First-principles data

* SrHfP2 (space group R-3m, rhombohedral), barium on the strontium site, 1 in every 7 substituted: PBE mean density of states in a window of roughly ±0.4 eV centred on EF 0.169 states/eV per atom
* Sn3Ge (space group I-42d, tetragonal): PBEsol mean density of states in a window of roughly ±0.4 eV centred on EF 0.475 states/eV per atom, mixing enthalpy (reference states: Sn and Ge, both in space group I41/amd) 14.54 meV/atom
* Pt2Al3 (space group P-3m1, trigonal), neutral aluminum on the platinum site, 30-atom supercell: PBE mean density of states in a window of roughly ±0.4 eV centred on EF 0.189 states/eV per atom
* CsCl-type RuSi (space group Pm-3m), neutral Si vacancy, 32-atom cell: PBEsol (remark: doubtful) mean density of states in a window of roughly ±0.4 eV centred on EF 0.281 states/eV per atom